Calculated properties

aminated monoclinic HfO₂(001) with 3.8 × 10¹⁴ cm⁻² bridging NH₂ and 3.8 × 10¹⁴ cm⁻² bridging OH, reaction O-H* + Ru(EtCp)2 → O-Ru(EtCp)* + EtCpH (Ru(EtCp)2 = bis(ethylcyclopentadienyl)ruthenium), 1.06 nm² cell / HSE06-D3(BJ)//r2SCAN+rVV10 (remark: not checked against measurements; the slab has a lower form) / reaction energy from the separated reactants to the adsorbed products: 0.61 eV / energy of the separated products relative to the separated reactants: 1.44 eV / desorption energy of the gaseous by-product: 0.83 eV
Ru(0001)-(2×2)-O (0.25 ML, hcp sites), reaction [C6H6N]* + MoCl5 → Cl* + [C6H6N]MoCl4* at a full inhibitor layer of aniline (bound by aniline → C6H6N* + ½ H2; 4.0 per nm²), 1.76 nm² cell, gas at 10 Pa / transition-state theory on r2SCAN+rVV10 (remark: not checked against measurements; an unconfirmed saddle; each molecule is taken to wait as the bound ion; the adsorbed precursor is ionized, so this holds only at about one per cell; with estimated vibrations) / log10 of the frequency factor for reaction of the adsorbed molecule in s⁻¹ at 400 °C: 12.0 / log10 of the rate constant from the adsorbed state in s⁻¹ at 400 °C: -5.3
TiN (100), bare, reaction [C4H3S]* + Mo(CO)6 → [C4H3S]Mo(CO)5* + CO at a full inhibitor layer of thiophene (bound by thiophene → C4H3S* + ½ H2; 3.9 per nm²), 1.78 nm² cell, gas at 10 Pa / transition-state theory on optB88-vdW//r2SCAN+rVV10 (remark: not checked against measurements; other bonds change too; with estimated vibrations) / log10 of the reverse rate constant in s⁻¹ at 250 °C: 12.9
bare NiSi(010) slab cut from the Pnma cell with b as its shortest edge, MoO2Cl2 adsorbed on a full inhibitor layer of aniline (bound by aniline → C6H6N* + H*; 2.7 per nm²), less one molecule per cell,, 1.13 nm² cell / transition-state theory on r2SCAN+rVV10 (remark: not checked against measurements; the slab has a lower form; with estimated vibrations) / Arrhenius activation energy for molecular desorption (400 °C): 2.88 eV / log10 of the pre-exponential factor for molecular desorption in s⁻¹ at 400 °C: 18.2 / decadic logarithm of the molecular desorption rate constant in s⁻¹ at 250 °C: -9.6 / decadic logarithm of the molecular desorption rate constant in s⁻¹ at 400 °C: -3.4 / decadic logarithm of the molecular desorption rate constant in s⁻¹ at 550 °C: 0.6
amorphous WO3 with 4.1 OH per nm² (a model of tungsten's native oxide), reaction MoCl5 → MoCl4* + Cl* at a full inhibitor layer of 3-hexyne (bound by hexyne + H* → C6H11*; 2.7 per nm²), 1.46 nm² cell / rev-vdW-DF2//r2SCAN+rVV10 (remark: not checked against measurements; one patch of a glass that a learned potential made) / reaction energy from the separated reactants to the adsorbed products: -0.73 eV
model of the native oxide film on cobalt, wurtzite CoO(0001) with bridging OH at a surface density of 5.7 nm⁻², reaction O-[C6H11]* + MoCl5 → O-MoCl4* + [C6H11]Cl* at a full inhibitor layer of 3-hexyne (bound by hexyne + H* → C6H11*; 2.8 per nm²), less one molecule per cell,, 1.40 nm² cell / r2SCAN+rVV10 (remark: not checked against measurements; other bonds change too) / reaction energy from the separated reactants to the adsorbed products: -2.77 eV
clean (111) facet of Cu, reaction RuCpEt(CO)2 → Ru(C5H5)Et(CO)* + CO* (RuCpEt(CO)2 = dicarbonyl(cyclopentadienyl)(ethyl)ruthenium) at a full inhibitor layer of aniline (bound by aniline → C6H6N* + ½ H2; 5.4 per nm²), 1.48 nm² cell / r2SCAN+rVV10 (remark: not checked against measurements; a structure isn't fully relaxed; a surface atom is drawn up, over an unknown barrier; from a constrained structure, not a true saddle; its electronic state is in doubt) / saddle-point energy relative to the isolated reactants: 2.62 eV / activation energy from the adsorbed state: 3.10 eV / ΔE‡ shift of the TS level by the inhibitor (inhibited − uninhibited, best site on each): 3.34 eV
amorphous Ta₂O₅ carrying chemisorbed O-Ru(EtCp)* (from Ru(EtCp)(NC4H4) + O-H*, pyrrole eliminated), 4.7 OH per nm², reaction Ru(EtCp)* + H2 → RuH* + EtCpH, 1.27 nm² cell, gas at 10 Pa / transition-state theory on optB88-vdW//r2SCAN+rVV10 (remark: not checked against measurements; a lower path may exist; one patch of a glass that a learned potential made; the product can fall back, so it assumes a further step that takes 1 s; the slab has a lower form) / base-10 logarithm of the per-site net rate in s⁻¹ at 150 °C, assuming no competing reactions: -11.9 / base-10 logarithm of the per-site net rate in s⁻¹ at 250 °C, assuming no competing reactions: -11.6 / base-10 logarithm of the per-site net rate in s⁻¹ at 350 °C, assuming no competing reactions: -9.5 / base-10 logarithm of the per-site net rate in s⁻¹ at 450 °C, assuming no competing reactions: -7.1
Mo(110) surface covered by half a monolayer of oxygen on triply coordinated sites in a (2×1) pattern, HfCl4 adsorbed on a full inhibitor layer of aniline (bound by aniline → C6H6N* + ½ H2; 3.9 per nm²), 1.82 nm² cell / optB88-vdW//r2SCAN+rVV10 (remark: not checked against measurements) / non-dissociative adsorption energy (negative if bound): -0.64 eV
non-crystalline Al₂O₃ with 7.2 surface OH groups per square nanometer, reaction O-H* + MoF6 → O-MoF5* + HF at a full inhibitor layer of ethanol (bound by EtOH + OH* → C2H5O* + H2O; 5.4 per nm²), 1.11 nm² cell, gas at 10 Pa / transition-state theory on optB88-vdW//r2SCAN+rVV10 (remark: not checked against measurements; from a constrained structure, not a true saddle; one patch of a glass that a learned potential made; the slab has a lower form; with estimated vibrations) / base-10 logarithm of the per-site net rate in s⁻¹ at 250 °C, assuming no competing reactions: -1.1 / base-10 logarithm of the per-site net rate in s⁻¹ at 400 °C, assuming no competing reactions: -1.1 / base-10 logarithm of the per-site net rate in s⁻¹ at 550 °C, assuming no competing reactions: -1.0
bare CoSi2(111), ending in a Si-Co-Si trilayer, reaction Mo(CO)6 → Mo(CO)5* + CO*, 1.10 nm² cell, gas at 10 Pa / transition-state theory on optB88-vdW//r2SCAN+rVV10 (remark: r2SCAN+rVV10 missed its lab check on sticking probabilities; a higher saddle may lie on the way; a lower, reacted state exists; includes a rearrangement of the surface; other bonds change too; the adsorbed molecule has a nearly broken bond) / E_a(from adsorbed state, 250 °C) in the Arrhenius rate law: 0.19 eV / log10 of the rate constant from the adsorbed state in s⁻¹ at 250 °C: 11.0 / log10 of the forward rate per site in s⁻¹ at 250 °C, ignoring the reverse reaction: -3.4
dimerized Ge(100)-(2×1) surface saturated with one H atom per dimer atom, reaction Ge-H* + MoO2Cl2 → Ge-Cl* + MoHO2Cl, 1.28 nm² cell, gas at 10 Pa / transition-state theory on HSE06-D3(BJ)//r2SCAN+rVV10 (remark: r2SCAN+rVV10 missed its lab check on sticking probabilities) / base-10 logarithm of the per-site net rate in s⁻¹ at 150 °C, assuming no competing reactions: -3.0 / base-10 logarithm of the per-site net rate in s⁻¹ at 250 °C, assuming no competing reactions: -2.5 / base-10 logarithm of the per-site net rate in s⁻¹ at 350 °C, assuming no competing reactions: -2.1 / base-10 logarithm of the per-site net rate in s⁻¹ at 450 °C, assuming no competing reactions: -1.8